First-principles data

With EAM (force field), we obtain for the (100) face of intermetallic Fe$_{2}$Ni$_{3}$ [C2/m] (d$_{slab}$ = 7.2 Å) a surface energy γ of 1.72 J/m².
Calculations on GeNiPtSi [Pm] with r²SCAN+rVV10 (remark: doubtful: it includes the strain energy of another functional's geometry) yield an E$_{form}$ of -0.47 eV atom⁻¹.
In experiments on ZnSnP2 (I-42d), the band gap is 1.45 eV (chalcopyrite, 300 K, direct, undoped). Calculations on chalcopyrite zinc tin phosphide [I$\bar{4}$2d] with HSE06@PBE yield a theoretical bandgap energy of 1.67 eV.
Calculations on an antimony substitutional on tin (site 2 of 3) in GeO$_{8}$Sn$_{3}$ [P2] (sublattice concentration 1/6) with PET-OMat-S (machine-learned potential) yield a ΔE$_{sub}$ of 1.27 eV.
Calculations on Bi$_{4}$S$_{5}$Se [P2$_{1}$/m] with DFT-PBEsol yield a calculated density of 7.211 g/cm3, a mean NN distance of 2.688 Å, a lattice parameter a of 10.99 Å, a b of 3.986 Å, a c of 11.30 Å and a ∠(a, c) of the conventional cell of 90.44 °.
With DFT-PBEsol, we obtain for CdSSe$_{4}$Zn$_{4}$ [Imm2] an E$_{form}$ of -0.66 eV atom⁻¹.
Calculations on a neutral scandium antisite on the lithium site in intermetallic LiCoSc$_{2}$ [Fm$\bar{3}$m] (32-atom cell, chemical potentials of the pure elements) with PET-OMat-S (machine-learned potential) yield an E$_{form}$ of 0.90 eV.
With DFT-PBE, we obtain for the (010) face of marcasite chromium diantimonide (d$_{slab}$ = 13.8 Å) (remark: not the ground state) a surface energy γ of 0.78 J/m².
With r²SCAN+D3(BJ)-ATM, we obtain for a film with its surfaces parallel to the (110) planes of indium(III) arsenide (around 13 Å in thickness) an ionization potential (IP) of 5.11 eV.
Calculations on Cd$_{2}$HgSTe$_{2}$ [Imm2] with DFT-PBEsol (remark: doubtful: the gap is so narrow that the bands may be crossed or inverted) yield a theoretical bandgap energy of 0.09 eV.
Calculations on the (001) surface of AlSc2N3 [I4/mmm] (19.6 Å film) with DFT (LDA) (remark: doubtful: the gap is so narrow that the bands may be crossed or inverted) yield a theoretical lowest direct bandgap of 0.032 eV.
With DFT-HSE06, we obtain for an ultrathin sheet of GeSSe [P3m1] (layer count 2) a theoretical lowest direct bandgap of 1.188 eV.